{"compound": "MoNi₄", "space_group": "I4/m, #87", "system": "(101)-oriented surface, film thickness 8.9 Å", "method": "HISS+SOC", "density of states within about 0.2 eV of the Fermi energy [states/eV per atom]": 0.526}
{"compound": "TiAuAl", "space_group": "F-43m, #216", "system": "(110)-oriented surface, film thickness 8.5 Å", "method": "LDA", "electron work function [eV]": 3.9}
{"compound": "Ti2Cr2C3", "space_group": "C2/m", "system": "(110) surface, 11.3 Å film", "method": "HSE06", "electron work function [eV]": 2.9}
{"compound": "NaTl₂CrCl₆", "space_group": "P-3m1, #164", "system": "(11-20)-oriented surface, film thickness 6.9 Å", "method": "PBEsol", "ionisation energy [eV]": 6.0}
{"compound": "K2Li2HfSe4", "space_group": "C2/m", "system": "(010) surface, 8.0 Å film", "method": "N12-SX", "conduction band minimum below the vacuum level [eV]": 2.1}
{"compound": "Co₂Se₃ (cobalt(III) selenide)", "space_group": "R-3c, #167", "system": "(0001)-oriented surface, film thickness 10.3 Å", "method": "r2SCAN", "ionisation energy [eV]": 4.9}
{"compound": "Ta₃Nb₅", "space_group": "P4/mmm, #123", "system": "neutral vacant niobium site (Va_Nb) (site 2 of 3), 32-site supercell", "method": "r2SCAN", "density of states within about 0.4 eV of the Fermi energy [states/eV per atom]": 1.305}
{"compound": "Nb₂Ni₃Si", "space_group": "P6₃/mmc, #194", "system": "(10-10)-oriented surface, film thickness 12.5 Å", "method": "vdW-DF3-opt2", "electron work function [eV]": 4.4}
{"compound": "Ag₂Zn₃Al₂", "space_group": "C2/m, #12", "system": "neutral vacant zinc site (Va_Zn) (next to 4 Ag, 3 Al and 5 Zn), 28-site supercell", "method": "HSE06", "density of states within about 0.4 eV of the Fermi energy [states/eV per atom]": 0.274}
{"compound": "Sr₂Pt₃AuAs₄", "space_group": "P-4m2, #115", "system": "neutral strontium antisite on the gold site (Sr_Au), vs. pure elements, 40 atoms/cell", "method": "r2SCAN", "formation energy [eV]": -0.5}
{"compound": "MoPtPd", "space_group": "Imm2, #44", "system": "(010)-oriented surface, film thickness 9.8 Å", "method": "PET-OMAD-S (machine-learned potential)", "surface energy σ [J/m2]": 2.7}
{"compound": "CrPt₅", "space_group": "P4/mmm, #123", "system": "(110)-oriented surface, film thickness 7.7 Å", "method": "MGGAC", "net magnetization [μB per atom]": 0.5}
{"compound": "Sc2Sb", "space_group": "P4/nmm", "system": "(101) surface, 3.7 Å film", "method": "LDA", "remark": "doubtful: it includes the strain energy of another functional's geometry", "surface energy σ [J/m2]": 1.6}
{"compound": "Co₃Pt₂NiSi₃", "space_group": "P3m1, #156", "method": "PBEsol", "lowest optical phonon frequency at Γ (imaginary shown as negative) [1/cm]": 80.21}
{"compound": "Ag2Sc2CdInAl2", "space_group": "Cmmm", "method": "r2SCAN-L", "calculated band gap Eg [eV]": 0.0}
{"compound": "Rb2Zn2OS2", "space_group": "C2/m", "system": "neutral Zn vacancy, 28-atom cell, from the pure elements", "method": "LDA", "remark": "doubtful: it includes the strain energy of another functional's geometry", "formation energy [eV]": 4.4}